According to TASK, the H interstitial near the SiO₂/4H-SiC(112̄0) interface (6.8 Å from interface 1 inside 4H-SiC, 1 C + 1 Si bonds in charge state +1, 4 Si bonds in charge state -1) (remark: one site in one model; shallow levels aren't counted; its depth differs with its charge) has a thermodynamically stable charge state with E_F at the 4H-SiC valence band maximum of 1 e and a lowest-formation-energy charge state at the 4H-SiC conduction band minimum of -1 e.